Computed values

Compound; Space group; Functional; p-type Fermi level limit above Ev [eV]; Upper limit of the Fermi level under n-type doping, measured down from the CBM [eV]
ordered Mg0.25Cd0.75Te; I-42m; the study of doping limits (r²SCAN+rVV10, against HSE06's band edges); 0.02; -0.05